First-principles data

a 5-atom Co cluster on bare CoSi2(111), ending in a Si-Co-Si trilayer, lowest heaped or upright form; r2SCAN+rVV10; minimum Co–Co distance within the cluster: 2.29 Å; distance to the nearest surface Si atom: 2.26 Å; cluster charge by Bader (QTAIM) partitioning: 0.26 e; m<sub>s</sub> of the cluster (Hirshfeld, net): 9.5 Bohr magnetons; metal–support adhesion energy of the whole cluster, with the free cluster held in its adsorbed shape (positive if bound): 12.40 eV
3-atom cobalt cluster supported on α-cristobalite SiO<sub>2</sub>(101) with Si-H groups at a coverage of 4.9 nm⁻², energetically best arrangement flat on the substrate; r2SCAN+rVV10 (remark: the flat form may be barely stable, or a saddle); minimum Co–Co distance within the cluster: 2.22 Å; distance to the nearest surface H atom: 1.57 Å; cluster charge by Bader (QTAIM) partitioning: 0.27 e; m<sub>s</sub> of the cluster (Hirshfeld, net): 5.1 Bohr magnetons; metal–support adhesion energy of the whole cluster, with the free cluster held in its adsorbed shape (positive if bound): 1.77 eV